Computed values

Task: estimate the HSE06 on r2SCAN geometries result for O-substituted AlAs (F-43m, As-site dopant fraction 6.25%, dopant concentration 1.4×10²¹ cm⁻³) (ordered doping, neutral 3m-symmetry centers, lattice parameters constrained to undoped r2SCAN values, excluding spin-orbit coupling) (remark: not checked against measurements).
Answer: oxygen character of the conduction band edge 0.6 % and conduction band edge spin splitting (minority minus majority) 0.052 eV